Formula	Space group	System	Functional	Remark	Result
Heusler Ga2IrLi	-	(111)-oriented single crystal, current in the (111) plane at 90° to [10-1], completely diffuse boundary scattering at the surfaces	r2SCAN + a Boltzmann size-effect model	not checked against measurements; its bulk resistivity comes from a calculation that missed its lab check	thin-film resistivity at 295 K (5 nm thick) 25.5 μΩ cm; thin-film resistivity at 295 K (10 nm thick) 21.4 μΩ cm; thin-film resistivity at 295 K (20 nm thick) 19.3 μΩ cm
YCo2B2 (yttrium cobalt boride)	I4/mmm	(111)-oriented single crystal, current in the (111) plane at 90° to [1-10], completely diffuse boundary scattering at the surfaces	r2SCAN + a Boltzmann size-effect model	not checked against measurements; its bulk resistivity comes from a calculation that missed its lab check	thin-film resistivity at 295 K (5 nm thick) 20.3 μΩ cm; thin-film resistivity at 295 K (10 nm thick) 15.0 μΩ cm; thin-film resistivity at 295 K (20 nm thick) 12.2 μΩ cm
CaF2-type Al2Pt	-	(110)-oriented single crystal, current in the (110) plane at 90° to [1-10], completely diffuse boundary scattering at the surfaces	r2SCAN + a Boltzmann size-effect model	not checked against measurements; its bulk resistivity comes from a calculation that missed its lab check	thin-film resistivity at 295 K (5 nm thick) 13.7 μΩ cm; thin-film resistivity at 295 K (10 nm thick) 10.6 μΩ cm; thin-film resistivity at 295 K (20 nm thick) 8.76 μΩ cm
HfIr3	Pm-3m	(110) top surface, current along [001], single crystal with fully diffuse surfaces	r2SCAN + a Boltzmann size-effect model	not checked against measurements; its bulk resistivity comes from a calculation that missed its lab check	thin-film resistivity at 295 K (5 nm thick) 18.9 μΩ cm; thin-film resistivity at 295 K (10 nm thick) 14.9 μΩ cm; thin-film resistivity at 295 K (20 nm thick) 12.7 μΩ cm
NbRh3 intermetallic	P63/mmc	J ∥ [11-20] on (0001), single crystal, Fuchs-Sondheimer-type diffuse surfaces with p = 0	r2SCAN + a Boltzmann size-effect model	not checked against measurements; its bulk resistivity comes from a calculation that missed its lab check	thin-film resistivity at 295 K (5 nm thick) 18.6 μΩ cm; thin-film resistivity at 295 K (10 nm thick) 15.2 μΩ cm; thin-film resistivity at 295 K (20 nm thick) 13.3 μΩ cm
Cu2Mg Laves phase	-	J ∥ [10-1] on (111), single crystal, Fuchs-Sondheimer-type diffuse surfaces with p = 0	r2SCAN + a Boltzmann size-effect model	not checked against measurements; its bulk resistivity comes from a calculation that missed its lab check	thin-film resistivity at 295 K (5 nm thick) 9.68 μΩ cm; thin-film resistivity at 295 K (10 nm thick) 7.33 μΩ cm; thin-film resistivity at 295 K (20 nm thick) 6.00 μΩ cm
CrB-type VB	Cmcm	J ∥ [001] on (100), single crystal, Fuchs-Sondheimer-type diffuse surfaces with p = 0	r2SCAN + a Boltzmann size-effect model	not checked against measurements; its bulk resistivity comes from a calculation that missed its lab check	thin-film resistivity at 295 K (5 nm thick) 19.7 μΩ cm; thin-film resistivity at 295 K (10 nm thick) 14.5 μΩ cm; thin-film resistivity at 295 K (20 nm thick) 11.6 μΩ cm
α-Pt2Si	-	orientation-averaged, single crystal, diffuse surface scattering (p = 0)	RPBE + a Boltzmann size-effect model	not checked against measurements; its bulk resistivity comes from a calculation that missed its lab check	thin-film resistivity at 295 K (5 nm thick) 17.6 μΩ cm; thin-film resistivity at 295 K (10 nm thick) 11.7 μΩ cm; thin-film resistivity at 295 K (20 nm thick) 8.46 μΩ cm; thin-film resistivity at 295 K (50 nm thick) 6.25 μΩ cm
Ca2MgPt2 intermetallic	Immm	(101)-oriented single crystal, current in the (101) plane at 90° to [11-1], completely diffuse boundary scattering at the surfaces	r2SCAN + a Boltzmann size-effect model	not checked against measurements; its bulk resistivity comes from a calculation that missed its lab check	thin-film resistivity at 295 K (5 nm thick) 21.2 μΩ cm; thin-film resistivity at 295 K (10 nm thick) 15.7 μΩ cm; thin-film resistivity at 295 K (20 nm thick) 12.5 μΩ cm
Mo	-	J ∥ [1-11] on (110), single crystal, Fuchs-Sondheimer-type diffuse surfaces with p = 0	r2SCAN + a Boltzmann size-effect model	-	thin-film resistivity at 295 K (5 nm thick) 9.69 μΩ cm; thin-film resistivity at 295 K (10 nm thick) 7.79 μΩ cm; thin-film resistivity at 295 K (20 nm thick) 6.60 μΩ cm
breithauptite (NiSb)	P63/mmc	orientation-averaged, single crystal, diffuse surface scattering (p = 0)	PBEsol + a Boltzmann size-effect model	not checked against measurements; its bulk resistivity comes from a calculation that missed its lab check	thin-film resistivity at 295 K (5 nm thick) 17.9 μΩ cm; thin-film resistivity at 295 K (10 nm thick) 13.4 μΩ cm; thin-film resistivity at 295 K (20 nm thick) 11.0 μΩ cm; thin-film resistivity at 295 K (50 nm thick) 9.50 μΩ cm
C15 ScAl2	-	orientation-averaged, single crystal, diffuse surface scattering (p = 0)	PBEsol + a Boltzmann size-effect model	not checked against measurements; its bulk resistivity comes from a calculation that missed its lab check	thin-film resistivity at 295 K (5 nm thick) 32.1 μΩ cm; thin-film resistivity at 295 K (10 nm thick) 25.3 μΩ cm; thin-film resistivity at 295 K (20 nm thick) 21.7 μΩ cm; thin-film resistivity at 295 K (50 nm thick) 19.6 μΩ cm
Cu2HfIn intermetallic	Fm-3m	J ∥ [110] on (001), single crystal, Fuchs-Sondheimer-type diffuse surfaces with p = 0	r2SCAN + a Boltzmann size-effect model	not checked against measurements; its bulk resistivity comes from a calculation that missed its lab check	thin-film resistivity at 295 K (5 nm thick) 21.6 μΩ cm; thin-film resistivity at 295 K (10 nm thick) 17.5 μΩ cm; thin-film resistivity at 295 K (20 nm thick) 15.1 μΩ cm
Mg2Rh intermetallic	I4/mmm	(101)-oriented single crystal, current in the (101) plane at 90° to [010], completely diffuse boundary scattering at the surfaces	r2SCAN + a Boltzmann size-effect model	not checked against measurements; its bulk resistivity comes from a calculation that missed its lab check	thin-film resistivity at 295 K (5 nm thick) 12.1 μΩ cm; thin-film resistivity at 295 K (10 nm thick) 8.97 μΩ cm; thin-film resistivity at 295 K (20 nm thick) 7.08 μΩ cm
CsCl-type RuSi	Pm-3m	(110) top surface, current along [001], single crystal with fully diffuse surfaces	r2SCAN + a Boltzmann size-effect model	not checked against measurements; its bulk resistivity comes from a calculation that missed its lab check	thin-film resistivity at 295 K (5 nm thick) 16.4 μΩ cm; thin-film resistivity at 295 K (10 nm thick) 11.1 μΩ cm; thin-film resistivity at 295 K (20 nm thick) 7.95 μΩ cm
MgAu2Ga intermetallic	P63/mmc	(0001)-oriented single crystal, current in the (0001) plane at 90° to [11-20], completely diffuse boundary scattering at the surfaces	r2SCAN + a Boltzmann size-effect model	not checked against measurements; its bulk resistivity comes from a calculation that missed its lab check	thin-film resistivity at 295 K (5 nm thick) 13.6 μΩ cm; thin-film resistivity at 295 K (10 nm thick) 10.2 μΩ cm; thin-film resistivity at 295 K (20 nm thick) 8.30 μΩ cm
Re3N (rhenium nitride)	P-6m2	orientation-averaged, single crystal, diffuse surface scattering (p = 0)	r2SCAN + a Boltzmann size-effect model	not checked against measurements; its bulk resistivity comes from a calculation that missed its lab check	thin-film resistivity at 295 K (5 nm thick) 24.0 μΩ cm; thin-film resistivity at 295 K (10 nm thick) 19.2 μΩ cm; thin-film resistivity at 295 K (20 nm thick) 16.9 μΩ cm; thin-film resistivity at 295 K (50 nm thick) 15.5 μΩ cm
ScGe2 (scandium germanide)	Cmcm	J ∥ [001] on (110), single crystal, Fuchs-Sondheimer-type diffuse surfaces with p = 0	r2SCAN + a Boltzmann size-effect model	not checked against measurements; its bulk resistivity comes from a calculation that missed its lab check	thin-film resistivity at 295 K (5 nm thick) 23.7 μΩ cm; thin-film resistivity at 295 K (10 nm thick) 18.5 μΩ cm; thin-film resistivity at 295 K (20 nm thick) 15.7 μΩ cm
Pd2B (palladium boride)	Pnnm	(101)-oriented single crystal, current in the (101) plane at 90° to [010], completely diffuse boundary scattering at the surfaces	r2SCAN + a Boltzmann size-effect model	not checked against measurements; its bulk resistivity comes from a calculation that missed its lab check	thin-film resistivity at 295 K (5 nm thick) 30.3 μΩ cm; thin-film resistivity at 295 K (10 nm thick) 22.0 μΩ cm; thin-film resistivity at 295 K (20 nm thick) 17.7 μΩ cm
AlV2C MAX phase	-	(10-10)-oriented single crystal, current in the (10-10) plane at 90° to [-12-10], completely diffuse boundary scattering at the surfaces	r2SCAN + a Boltzmann size-effect model	not checked against measurements; its bulk resistivity comes from a calculation that missed its lab check	thin-film resistivity at 295 K (5 nm thick) 96.6 μΩ cm; thin-film resistivity at 295 K (10 nm thick) 78.8 μΩ cm; thin-film resistivity at 295 K (20 nm thick) 69.3 μΩ cm
SrCu2Ga intermetallic	R-3m	orientation-averaged, single crystal, diffuse surface scattering (p = 0)	RPBE + a Boltzmann size-effect model	not checked against measurements; its bulk resistivity comes from a calculation that missed its lab check	thin-film resistivity at 295 K (5 nm thick) 49.6 μΩ cm; thin-film resistivity at 295 K (10 nm thick) 39.4 μΩ cm; thin-film resistivity at 295 K (20 nm thick) 34.1 μΩ cm; thin-film resistivity at 295 K (50 nm thick) 31.1 μΩ cm
AuCd-type IrMo	-	(010)-oriented single crystal, current in the (010) plane at 90° to [100], completely diffuse boundary scattering at the surfaces	r2SCAN + a Boltzmann size-effect model	not checked against measurements; its bulk resistivity comes from a calculation that missed its lab check; the phonons aren't converged	thin-film resistivity at 295 K (5 nm thick) 19.5 μΩ cm; thin-film resistivity at 295 K (10 nm thick) 15.3 μΩ cm; thin-film resistivity at 295 K (20 nm thick) 13.2 μΩ cm
B19 MoRh	Pmma	(100) top surface, current in that plane and perpendicular to [010], single crystal with fully diffuse surfaces	PBEsol + a Boltzmann size-effect model	not checked against measurements; its bulk resistivity comes from a calculation that missed its lab check; the lattice has imaginary phonons at 295 K in one or more functionals	thin-film resistivity at 295 K (5 nm thick) 17.3 μΩ cm; thin-film resistivity at 295 K (10 nm thick) 14.2 μΩ cm; thin-film resistivity at 295 K (20 nm thick) 12.6 μΩ cm
Ru2Si	Pnma	averaged over orientations, single crystal with fully diffuse surfaces	r2SCAN+SOC + a Boltzmann size-effect model	not checked against measurements; its bulk resistivity comes from a calculation that missed its lab check	thin-film resistivity at 295 K (5 nm thick) 63.3 μΩ cm; thin-film resistivity at 295 K (10 nm thick) 55.4 μΩ cm; thin-film resistivity at 295 K (20 nm thick) 51.6 μΩ cm; thin-film resistivity at 295 K (50 nm thick) 49.5 μΩ cm
CrB-type HfAl	Cmcm	(011) top surface, current along [100], single crystal with fully diffuse surfaces	r2SCAN + a Boltzmann size-effect model	not checked against measurements; its bulk resistivity comes from a calculation that missed its lab check	thin-film resistivity at 295 K (5 nm thick) 18.2 μΩ cm; thin-film resistivity at 295 K (10 nm thick) 16.0 μΩ cm; thin-film resistivity at 295 K (20 nm thick) 15.0 μΩ cm
NiCuSb2	P-3m1	(11-20) top surface, current along [0001], single crystal with fully diffuse surfaces	r2SCAN + a Boltzmann size-effect model	not checked against measurements; its bulk resistivity comes from a calculation that missed its lab check	thin-film resistivity at 295 K (5 nm thick) 31.4 μΩ cm; thin-film resistivity at 295 K (10 nm thick) 22.8 μΩ cm; thin-film resistivity at 295 K (20 nm thick) 18.0 μΩ cm
Ru2B3 (ruthenium boride)	P63/mmc	J ∥ [-12-10] on (10-10), single crystal, Fuchs-Sondheimer-type diffuse surfaces with p = 0	r2SCAN + a Boltzmann size-effect model	not checked against measurements; its bulk resistivity comes from a calculation that missed its lab check	thin-film resistivity at 295 K (5 nm thick) 12.3 μΩ cm; thin-film resistivity at 295 K (10 nm thick) 8.82 μΩ cm; thin-film resistivity at 295 K (20 nm thick) 6.81 μΩ cm
θ-TaN	P-6m2	J ∥ [11-20] on (0001), single crystal, Fuchs-Sondheimer-type diffuse surfaces with p = 0	r2SCAN + a Boltzmann size-effect model	not checked against measurements; its bulk resistivity comes from a calculation that missed its lab check	thin-film resistivity at 295 K (5 nm thick) 152 μΩ cm; thin-film resistivity at 295 K (10 nm thick) 99.7 μΩ cm; thin-film resistivity at 295 K (20 nm thick) 68.4 μΩ cm
epsilon-InAu3	-	upper face (101), I parallel to the (101) plane and ⊥ [010], single grain, diffuse surfaces (p = 0), lattice parameters with a less than b	r2SCAN + a Boltzmann size-effect model	not checked against measurements; its bulk resistivity comes from a calculation that missed its lab check	thin-film resistivity at 295 K (5 nm thick) 21.1 μΩ cm; thin-film resistivity at 295 K (10 nm thick) 16.0 μΩ cm; thin-film resistivity at 295 K (20 nm thick) 13.4 μΩ cm
Heusler AlHfCu2	Fm-3m	J ∥ [10-1] on (111), single crystal, Fuchs-Sondheimer-type diffuse surfaces with p = 0	r2SCAN + a Boltzmann size-effect model	not checked against measurements; its bulk resistivity comes from a calculation that missed its lab check	thin-film resistivity at 295 K (5 nm thick) 27.7 μΩ cm; thin-film resistivity at 295 K (10 nm thick) 19.9 μΩ cm; thin-film resistivity at 295 K (20 nm thick) 16.1 μΩ cm
TiB (titanium boride)	Pnma	(101)-oriented single crystal, current in the (101) plane at 90° to [010], completely diffuse boundary scattering at the surfaces	r2SCAN + a Boltzmann size-effect model	not checked against measurements; its bulk resistivity comes from a calculation that missed its lab check	thin-film resistivity at 295 K (5 nm thick) 38.7 μΩ cm; thin-film resistivity at 295 K (10 nm thick) 31.6 μΩ cm; thin-film resistivity at 295 K (20 nm thick) 28.0 μΩ cm
V3B2 (vanadium boride)	P4/mbm	J ∥ [001] on (110), single crystal, Fuchs-Sondheimer-type diffuse surfaces with p = 0	r2SCAN + a Boltzmann size-effect model	not checked against measurements; its bulk resistivity comes from a calculation that missed its lab check	thin-film resistivity at 295 K (5 nm thick) 16.2 μΩ cm; thin-film resistivity at 295 K (10 nm thick) 11.8 μΩ cm; thin-film resistivity at 295 K (20 nm thick) 9.37 μΩ cm